Relaxed structures from a DFT study of Cr on W's site at the ⟨100⟩ edge dislocation in W (Im-3m)

They can include metastable forms and reference structures, such as a clean host or a free molecule. Learned potentials proposed many of the starting structures, and made any amorphous part.

The defect in the dipole's cell (CrW587), relaxed in PBEsol with the first 380 atoms held:
588
Lattice="33.445 0 0 0.0809 31.2054 2.2307 0 0 8.9226" pbc="T T T"
W 2.45 0.112 2.232
W 15.821 0.064 2.232
W 5.795 0.27 2.232
W 12.425 0.322 2.232
W 9.115 0.389 2.233
W 24.232 1.835 2.231
W 20.968 1.888 2.232
W 27.504 1.912 2.231
W 30.802 2.045 2.232
W 17.658 2.068 2.232
W 0.664 2.185 2.232
W 3.999 2.333 2.232
W 14.274 2.309 2.232
W 7.396 2.539 2.232
W 10.779 2.627 2.232
W 22.636 4.068 2.231
W 25.859 4.076 2.231
W 19.402 4.161 2.232
W 29.096 4.163 2.231
W 16.137 4.323 2.232
W 32.348 4.284 2.231
W 2.171 4.414 2.232
W 12.809 4.541 2.233
W 5.481 4.56 2.232
W 8.957 4.834 2.232
W 21.084 6.326 2.231
W 24.266 6.288 2.231
W 27.449 6.329 2.231
W 17.896 6.437 2.232
W 30.641 6.422 2.231
W 0.392 6.541 2.232
W 14.69 6.59 2.232
W 3.595 6.667 2.232
W 11.393 6.681 2.233
W 6.807 6.814 2.232
W 22.718 8.534 2.231
W 25.854 8.534 2.232
W 19.59 8.608 2.232
W 28.993 8.598 2.231
W 16.487 8.743 2.232
W 32.126 8.707 2.232
W 1.792 8.837 2.232
W 13.454 8.913 2.232
W 4.85 8.987 2.232
W 7.802 9.185 2.233
W 10.563 9.183 2.232
W 21.205 10.814 2.231
W 24.3 10.77 2.231
W 27.401 10.803 2.231
W 18.135 10.932 2.232
W 30.495 10.9 2.231
W 0.12 11.032 2.232
W 15.109 11.109 2.232
W 3.159 11.185 2.232
W 12.132 11.34 2.232
W 6.156 11.366 2.233
W 9.147 11.52 2.232
W 31.969 13.237 2.232
W 16.683 13.304 2.232
W 1.557 13.392 2.232
W 13.679 13.516 2.232
W 4.576 13.559 2.232
W 7.603 13.698 2.233
W 10.657 13.694 2.232
W 33.437 15.603 2.232
W 3.022 15.76 2.233
W 6.063 15.893 2.233
W 9.124 15.944 2.233
W 12.184 15.875 2.233
W 1.46 17.969 2.232
W 4.512 18.101 2.233
W 13.72 18.072 2.232
W 7.584 18.179 2.233
W 10.661 18.172 2.233
W 2.935 20.306 2.233
W 6.028 20.403 2.233
W 9.13 20.437 2.233
W 12.224 20.392 2.233
W 4.436 22.608 2.233
W 7.576 22.673 2.232
W 10.712 22.672 2.233
W 2.789 24.784 2.233
W 5.981 24.877 2.233
W 9.164 24.918 2.233
W 12.345 24.88 2.233
W 1.082 26.922 2.233
W 4.334 27.044 2.233
W 14.027 27.045 2.232
W 7.571 27.131 2.233
W 10.794 27.138 2.233
W 32.765 29.021 2.232
W 15.771 29.138 2.232
W 2.628 29.161 2.232
W 5.926 29.295 2.233
W 12.462 29.318 2.232
W 9.198 29.371 2.233
W 17.608 31.142 2.232
W 30.98 31.095 2.232
W 0.782 0.036 4.463
W 4.119 0.189 4.463
W 14.101 0.205 4.463
W 7.46 0.346 4.463
W 10.766 0.388 4.463
W 22.601 1.844 4.462
W 25.863 1.861 4.462
W 19.317 1.969 4.462
W 29.15 1.976 4.462
W 32.454 2.115 4.462
W 15.971 2.182 4.463
W 2.324 2.257 4.463
W 5.684 2.424 4.463
W 12.457 2.529 4.462
W 9.075 2.605 4.463
W 21.022 4.102 4.462
W 24.245 4.059 4.462
W 27.475 4.113 4.462
W 17.77 4.238 4.462
W 30.719 4.221 4.462
W 0.532 4.348 4.462
W 14.488 4.428 4.463
W 3.808 4.481 4.462
W 7.179 4.674 4.463
W 10.594 4.912 4.462
W 22.674 6.297 4.462
W 25.855 6.3 4.462
W 19.489 6.374 4.462
W 29.042 6.37 4.462
W 16.29 6.512 4.463
W 32.237 6.48 4.462
W 1.988 6.603 4.462
W 5.187 6.731 4.463
W 13.061 6.655 4.463
W 8.479 6.904 4.462
W 24.284 8.525 4.462
W 21.151 8.563 4.462
W 27.423 8.559 4.462
W 30.56 8.65 4.462
W 18.032 8.67 4.462
W 0.24 8.77 4.463
W 14.951 8.826 4.463
W 3.329 8.908 4.463
W 11.968 9.009 4.462
W 6.335 9.067 4.464
W 9.197 9.36 4.463
W 22.75 10.782 4.462
W 25.85 10.777 4.462
W 28.95 10.845 4.462
W 19.666 10.865 4.462
W 16.614 11.014 4.463
W 32.033 10.962 4.462
W 1.644 11.107 4.463
W 13.614 11.212 4.463
W 4.661 11.273 4.463
W 7.637 11.475 4.463
W 10.658 11.481 4.463
W 0.043 13.313 4.463
W 15.179 13.408 4.463
W 3.068 13.475 4.463
W 6.085 13.639 4.463
W 12.176 13.619 4.463
W 9.13 13.722 4.463
W 1.507 15.683 4.463
W 4.54 15.831 4.463
W 13.7 15.797 4.463
W 7.59 15.933 4.464
W 10.656 15.926 4.463
W 2.984 18.04 4.463
W 12.194 18.133 4.463
W 6.046 18.15 4.464
W 9.123 18.187 4.464
W 4.48 20.361 4.463
W 7.579 20.429 4.463
W 10.68 20.424 4.464
W 2.869 22.557 4.463
W 6.007 22.647 4.463
W 12.279 22.643 4.463
W 9.146 22.681 4.463
W 4.387 24.836 4.464
W 7.574 24.906 4.463
W 10.756 24.91 4.463
W 2.711 26.986 4.463
W 5.955 27.093 4.463
W 9.185 27.148 4.463
W 12.408 27.104 4.463
W 0.975 29.091 4.463
W 4.28 29.231 4.463
W 14.113 29.237 4.463
W 7.566 29.345 4.463
W 10.829 29.363 4.463
W 32.647 31.17 4.463
W 2.45 0.112 6.693
W 15.821 0.064 6.694
W 5.795 0.27 6.694
W 12.425 0.322 6.694
W 9.115 0.389 6.694
W 24.232 1.835 6.693
W 20.968 1.888 6.693
W 27.504 1.912 6.693
W 30.802 2.045 6.693
W 17.658 2.068 6.693
W 0.664 2.185 6.693
W 3.999 2.333 6.693
W 14.274 2.309 6.694
W 7.396 2.539 6.694
W 10.779 2.627 6.694
W 22.636 4.068 6.693
W 25.859 4.076 6.693
W 19.402 4.161 6.693
W 29.096 4.163 6.693
W 16.137 4.323 6.693
W 32.348 4.284 6.693
W 2.171 4.414 6.693
W 12.809 4.541 6.694
W 5.481 4.56 6.694
W 8.957 4.834 6.694
W 21.084 6.326 6.693
W 24.266 6.288 6.693
W 27.449 6.329 6.693
W 17.896 6.437 6.693
W 30.641 6.422 6.693
W 0.392 6.541 6.693
W 14.69 6.59 6.693
W 3.595 6.667 6.693
W 11.393 6.681 6.694
W 6.807 6.814 6.693
W 22.718 8.534 6.693
W 25.854 8.534 6.693
W 19.59 8.608 6.693
W 28.993 8.598 6.693
W 16.487 8.743 6.693
W 32.126 8.707 6.693
W 1.792 8.837 6.693
W 13.454 8.913 6.693
W 4.85 8.987 6.694
W 7.802 9.185 6.694
W 10.563 9.183 6.694
W 21.205 10.814 6.693
W 24.3 10.77 6.692
W 27.401 10.803 6.693
W 18.135 10.932 6.693
W 30.495 10.9 6.693
W 0.12 11.032 6.693
W 15.109 11.109 6.693
W 3.159 11.185 6.693
W 12.132 11.34 6.693
W 6.156 11.366 6.694
W 9.147 11.52 6.694
W 31.969 13.237 6.693
W 16.683 13.304 6.693
W 1.557 13.392 6.693
W 13.679 13.516 6.694
W 4.576 13.559 6.694
W 7.603 13.698 6.694
W 10.657 13.694 6.694
W 33.437 15.603 6.694
W 3.022 15.76 6.694
W 6.063 15.893 6.694
W 9.124 15.944 6.694
W 12.184 15.875 6.694
W 1.46 17.969 6.694
W 4.512 18.101 6.694
W 13.72 18.072 6.694
W 7.584 18.179 6.694
W 10.661 18.172 6.694
W 2.935 20.306 6.694
W 6.028 20.403 6.694
W 9.13 20.437 6.694
W 12.224 20.392 6.694
W 4.436 22.608 6.694
W 7.576 22.673 6.694
W 10.712 22.672 6.694
W 2.789 24.784 6.694
W 5.981 24.877 6.694
W 9.164 24.918 6.694
W 12.345 24.88 6.694
W 1.082 26.922 6.694
W 4.334 27.044 6.694
W 14.027 27.045 6.694
W 7.571 27.131 6.694
W 10.794 27.138 6.694
W 32.765 29.021 6.693
W 15.771 29.138 6.694
W 2.628 29.161 6.694
W 5.926 29.295 6.694
W 12.462 29.318 6.694
W 9.198 29.371 6.694
W 17.608 31.142 6.693
W 30.98 31.095 6.693
W 0.782 0.036 8.924
W 4.119 0.189 8.924
W 14.101 0.205 8.925
W 7.46 0.346 8.925
W 10.766 0.388 8.925
W 22.601 1.844 8.924
W 25.863 1.861 8.924
W 19.317 1.969 8.924
W 29.15 1.976 8.924
W 32.454 2.115 8.924
W 15.971 2.182 8.924
W 2.324 2.257 8.924
W 5.684 2.424 8.925
W 12.457 2.529 8.924
W 9.075 2.605 8.925
W 21.022 4.102 8.924
W 24.245 4.059 8.924
W 27.475 4.113 8.924
W 17.77 4.238 8.924
W 30.719 4.221 8.924
W 0.532 4.348 8.924
W 14.488 4.428 8.925
W 3.808 4.481 8.924
W 7.179 4.674 8.924
W 10.594 4.912 8.924
W 22.674 6.297 8.924
W 25.855 6.3 8.924
W 19.489 6.374 8.924
W 29.042 6.37 8.923
W 16.29 6.512 8.924
W 32.237 6.48 8.924
W 1.988 6.603 8.924
W 5.187 6.731 8.925
W 13.061 6.655 8.925
W 8.479 6.904 8.924
W 24.284 8.525 8.924
W 21.151 8.563 8.924
W 27.423 8.559 8.924
W 30.56 8.65 8.924
W 18.032 8.67 8.924
W 0.24 8.77 8.924
W 14.951 8.826 8.924
W 3.329 8.908 8.924
W 11.968 9.009 8.924
W 6.335 9.067 8.925
W 9.196 9.36 8.925
W 22.75 10.782 8.924
W 25.85 10.777 8.924
W 28.95 10.845 8.924
W 19.666 10.865 8.924
W 16.614 11.014 8.925
W 32.033 10.962 8.924
W 1.644 11.107 8.925
W 13.614 11.212 8.924
W 4.661 11.273 8.925
W 7.637 11.475 8.925
W 10.658 11.481 8.925
W 0.043 13.313 8.925
W 15.179 13.408 8.924
W 3.068 13.475 8.924
W 6.085 13.639 8.925
W 12.176 13.619 8.925
W 9.13 13.722 8.925
W 1.507 15.683 8.924
W 4.54 15.831 8.924
W 13.7 15.797 8.924
W 7.59 15.933 8.924
W 10.656 15.926 8.924
W 2.984 18.04 8.924
W 12.194 18.133 8.924
W 6.046 18.15 8.924
W 9.123 18.187 8.924
W 4.48 20.361 8.924
W 7.579 20.429 8.924
W 10.68 20.424 8.924
W 2.869 22.557 8.924
W 6.007 22.647 8.924
W 12.279 22.643 8.924
W 9.146 22.681 8.924
W 4.387 24.836 8.924
W 7.574 24.906 8.924
W 10.756 24.91 8.924
W 2.711 26.986 8.924
W 5.955 27.093 8.924
W 9.185 27.148 8.924
W 12.408 27.104 8.924
W 0.975 29.091 8.924
W 4.28 29.231 8.924
W 14.113 29.237 8.924
W 7.566 29.345 8.924
W 10.829 29.363 8.924
W 32.647 31.17 8.924
W 22.768 13.036 2.231
W 25.845 13.028 2.231
W 19.71 13.139 2.231
W 28.917 13.105 2.231
W 21.247 15.339 2.231
W 24.305 15.265 2.231
W 27.367 15.313 2.232
W 30.408 15.446 2.231
W 18.223 15.512 2.231
W 15.212 15.705 2.232
W 22.774 17.523 2.23
W 25.827 17.509 2.23
W 28.853 17.648 2.231
W 19.759 17.706 2.23
W 31.871 17.816 2.232
W 16.753 17.909 2.232
W 24.287 19.686 2.227
W 27.273 19.837 2.229
W 21.319 19.894 2.227
W 30.268 20.023 2.232
W 18.336 20.108 2.232
W 33.308 20.176 2.232
W 15.301 20.277 2.232
W 25.615 22.004 2.194
W 22.929 22.06 2.168
W 28.565 22.219 2.231
W 20.012 22.304 2.231
W 31.631 22.371 2.232
W 1.3 22.5 2.232
W 16.957 22.466 2.232
W 13.844 22.598 2.232
W 26.595 24.375 2.223
W 22.036 24.534 2.23
W 29.821 24.538 2.232
W 18.747 24.618 2.232
W 33.033 24.666 2.232
W 15.536 24.768 2.232
W 24.466 26.353 2.226
W 27.928 26.635 2.227
W 20.615 26.673 2.231
W 31.251 26.791 2.232
W 17.293 26.883 2.232
W 22.65 28.577 2.231
W 26.025 28.656 2.228
W 19.153 28.9 2.231
W 29.419 28.867 2.23
W 24.314 30.814 2.231
W 21.004 30.886 2.232
W 27.631 30.932 2.23
W 24.306 13.02 4.462
W 21.235 13.076 4.462
W 27.383 13.056 4.462
W 18.193 13.215 4.462
W 30.446 13.166 4.462
W 22.773 15.283 4.462
W 25.839 15.273 4.462
W 19.731 15.418 4.462
W 28.89 15.374 4.462
W 31.923 15.524 4.463
W 16.717 15.608 4.462
W 24.301 17.484 4.462
W 21.259 17.598 4.462
W 27.344 17.565 4.462
W 30.361 17.733 4.463
W 18.259 17.81 4.462
W 33.386 17.895 4.462
W 15.242 17.999 4.463
W 22.779 19.733 4.462
W 25.796 19.726 4.462
W 28.767 19.936 4.462
W 19.833 20.012 4.462
W 31.783 20.102 4.462
W 1.395 20.245 4.463
W 16.826 20.198 4.462
W 13.767 20.342 4.463
W 24.241 21.828 4.462
W 27.082 22.138 4.462
W 21.506 22.219 4.463
W 30.093 22.299 4.462
W 18.5 22.386 4.463
W 33.185 22.438 4.463
W 15.406 22.537 4.463
W 24.938 24.285 4.463
W 28.227 24.471 4.462
W 20.374 24.556 4.462
W 31.432 24.604 4.463
W 1.19 24.727 4.463
W 17.144 24.694 4.462
W 13.942 24.832 4.463
W 22.835 26.291 4.463
W 26.238 26.521 4.463
W 29.608 26.722 4.463
W 18.941 26.78 4.462
W 32.893 26.858 4.463
W 15.66 26.968 4.463
W 24.353 28.595 4.462
W 20.972 28.679 4.463
W 27.737 28.776 4.462
W 31.098 28.948 4.462
W 17.457 29.025 4.462
W 22.664 30.817 4.462
W 25.968 30.856 4.462
W 19.329 31.001 4.462
W 29.307 31.014 4.462
W 22.768 13.036 6.693
W 25.845 13.028 6.693
W 19.71 13.139 6.693
W 28.917 13.105 6.693
W 21.247 15.339 6.693
W 24.305 15.265 6.693
W 27.367 15.313 6.692
W 30.408 15.446 6.693
W 18.223 15.512 6.694
W 15.212 15.705 6.693
W 22.774 17.523 6.694
W 25.827 17.509 6.694
W 28.853 17.648 6.693
W 19.759 17.706 6.694
W 31.871 17.816 6.693
W 16.753 17.909 6.693
W 24.287 19.686 6.697
W 27.273 19.837 6.695
W 21.319 19.894 6.698
W 30.268 20.023 6.693
W 18.336 20.108 6.693
W 33.308 20.176 6.693
W 15.301 20.277 6.693
W 25.615 22.003 6.729
W 28.565 22.219 6.693
W 20.012 22.304 6.694
W 31.631 22.37 6.693
W 1.3 22.5 6.694
W 16.957 22.466 6.693
W 13.844 22.598 6.693
W 26.595 24.375 6.702
W 22.035 24.534 6.692
W 29.821 24.538 6.693
W 18.747 24.618 6.692
W 33.033 24.667 6.693
W 15.536 24.768 6.693
W 24.465 26.353 6.698
W 27.929 26.635 6.697
W 20.615 26.673 6.692
W 31.251 26.791 6.694
W 17.293 26.883 6.693
W 22.65 28.577 6.693
W 26.025 28.656 6.696
W 19.153 28.9 6.693
W 29.419 28.867 6.695
W 24.314 30.814 6.693
W 21.004 30.886 6.693
W 27.631 30.932 6.694
W 22.929 22.061 6.756
W 24.306 13.02 8.923
W 21.235 13.077 8.923
W 27.383 13.057 8.923
W 18.193 13.216 8.924
W 30.446 13.167 8.924
W 22.773 15.286 8.923
W 25.839 15.274 8.923
W 19.733 15.421 8.923
W 28.888 15.376 8.923
W 31.922 15.524 8.924
W 16.718 15.608 8.924
W 24.3 17.491 8.923
W 21.264 17.609 8.923
W 27.342 17.57 8.923
W 30.361 17.733 8.924
W 18.259 17.81 8.924
W 33.386 17.895 8.924
W 15.242 17.999 8.924
W 25.783 19.748 8.923
W 22.797 19.773 8.923
W 28.765 19.935 8.924
W 19.835 20.014 8.924
W 31.782 20.102 8.924
W 1.395 20.245 8.924
W 16.827 20.198 8.924
W 13.767 20.342 8.924
Cr 24.273 21.738 8.923
W 27.068 22.132 8.923
W 21.524 22.233 8.924
W 30.091 22.298 8.924
W 18.503 22.387 8.924
W 33.186 22.438 8.924
W 15.407 22.537 8.924
W 24.854 24.14 8.924
W 28.223 24.468 8.923
W 20.368 24.558 8.923
W 31.432 24.603 8.924
W 1.19 24.727 8.924
W 17.143 24.694 8.924
W 13.942 24.832 8.924
W 22.825 26.284 8.924
W 26.184 26.476 8.924
W 29.606 26.719 8.924
W 18.939 26.78 8.923
W 32.892 26.858 8.924
W 15.66 26.968 8.924
W 24.349 28.592 8.923
W 20.974 28.679 8.924
W 27.72 28.762 8.923
W 31.098 28.947 8.924
W 17.457 29.025 8.924
W 22.664 30.817 8.923
W 25.966 30.855 8.924
W 19.329 31.001 8.924
W 29.304 31.012 8.924
